crystal  symmetry  system  method  remark  result
VNbTi2Si4  #47  -  GGA-PBEsol  -  near-Fermi-level density of states (DOS, window half-width ≈ 0.4 eV) 0.590 states/eV per atom
CoSn4  I41/acd  -  HSE12  -  near-Fermi-level density of states (DOS, window half-width ≈ 0.4 eV) 0.275 states/eV per atom
Hf3GeN2  #194  neutral Hf self-interstitial (Hf_i), 48-atom host supercell  GGA-PBEsol  -  near-Fermi-level density of states (DOS, window half-width ≈ 0.4 eV) 0.334 states/eV per atom
Si6C  #160  neutral Si self-interstitial (Si_i), 42-atom host supercell  GFN1-xTB (tight binding)  -  near-Fermi-level density of states (DOS, window half-width ≈ 0.4 eV) 0.137 states/eV per atom
Cr3Sr2As2O2  #5  Te at the As position (Te_As), 1 out of 8  HSE  -  near-Fermi-level density of states (DOS, window half-width ≈ 0.4 eV) 0.231 states/eV per atom; spin polarization around the Fermi energy 24.88 %; total magnetic moment per cell 13.24 μB; max. atomic spin moment m_s 3.518 μB
Cu6Ba2P3  #189  Ca at the Ba position (Ca_Ba), 1 out of 6  GGA-PBEsol  -  near-Fermi-level density of states (DOS, window half-width ≈ 0.4 eV) 0.250 states/eV per atom
InZn12  #139  Ga at the Zn position (Ga_Zn) (site 3 of 3), x_Ga = 4.17%  HSE  -  near-Fermi-level density of states (DOS, window half-width ≈ 0.4 eV) 0.276 states/eV per atom
ordered IrGa0.75Al0.25  #123  neutral H interstitial (H_i), 32-atom host supercell  HSE03  -  near-Fermi-level density of states (DOS, window half-width ≈ 0.4 eV) 0.224 states/eV per atom
rutile VO2  P42/mnm  P substituting for O, 1 in 16  GGA-PBEsol  -  near-Fermi-level density of states (DOS, window half-width ≈ 0.4 eV) 0.442 states/eV per atom; spin polarization around the Fermi energy 65.21 %; total magnetic moment per cell 6.991 μB; max. atomic spin moment m_s 1.017 μB
PtZrSi2  #63  As at the Si position (As_Si) (3-fold site), 1 out of 36  SOGGA  -  near-Fermi-level density of states (DOS, window half-width ≈ 0.4 eV) 0.260 states/eV per atom
V3Ni  Pm-3n  Nb substituting for V, 1 in 24  vdW-DF2  -  near-Fermi-level density of states (DOS, window half-width ≈ 0.4 eV) 1.359 states/eV per atom
ZrY5Sb6  #12  neutral Y self-interstitial (Y_i), 36-atom host supercell  r²SCAN+SOC  -  near-Fermi-level density of states (DOS, window half-width ≈ 0.4 eV) 0.409 states/eV per atom
La2Pt4Al3Sn  P-4m2  -  GGA-PBEsol  -  near-Fermi-level density of states (DOS, window half-width ≈ 0.4 eV) 0.586 states/eV per atom
Rh3Zr2Si  #166  -  GGA-PBEsol  -  near-Fermi-level density of states (DOS, window half-width ≈ 0.4 eV) 0.706 states/eV per atom
ZrTi2AgN  P4/mmm  -  HSEsol  -  near-Fermi-level density of states (DOS, window half-width ≈ 0.4 eV) 0.515 states/eV per atom
YPt2Cu  P4/mmm  neutral H interstitial, 32-atom cell  optB88-vdW  -  near-Fermi-level density of states (DOS, window half-width ≈ 0.4 eV) 0.204 states/eV per atom
Co3FeMg2  #166  -  r²SCAN  -  near-Fermi-level density of states (DOS, window half-width ≈ 0.4 eV) 0.638 states/eV per atom; spin polarization around the Fermi energy -50.33 %; max. atomic spin moment m_s 2.828 μB
Ta5CrC6  P-1  neutral C interstitial, 36-atom cell  GGA-PBEsol  -  near-Fermi-level density of states (DOS, window half-width ≈ 0.4 eV) 0.353 states/eV per atom; spin polarization around the Fermi energy 8.28 %; total magnetic moment per cell 4.886 μB; max. atomic spin moment m_s 1.700 μB
BaPtIrGe2  I-4m2  neutral Ge vacancy, 25-atom cell  GGA-PBEsol  -  near-Fermi-level density of states (DOS, window half-width ≈ 0.4 eV) 0.382 states/eV per atom
Ag4Pd2Ca  #139  neutral Pd-on-Ag antisite (Pd_Ag), 28-atom host supercell  r²SCAN  -  near-Fermi-level density of states (DOS, window half-width ≈ 0.4 eV) 0.327 states/eV per atom
AlV2Ti2N3  #194  O at the N position (O_N) (next to 6 Ti), x_O = 16.7%  r²SCAN  -  near-Fermi-level density of states (DOS, window half-width ≈ 0.4 eV) 0.516 states/eV per atom
GaAgSr2  #11  -  GGA-PBEsol  -  near-Fermi-level density of states (DOS, window half-width ≈ 0.4 eV) 0.747 states/eV per atom
PbMo3Nb3Ge  #146  -  HSE12  -  near-Fermi-level density of states (DOS, window half-width ≈ 0.4 eV) 0.309 states/eV per atom
Al3CuCoPdHf3  #174  -  GGA-PBEsol  doubtful: the average over energy may be far from the value at the Fermi level itself, and can even change the other way  near-Fermi-level density of states (DOS, window half-width ≈ 0.4 eV) 0.439 states/eV per atom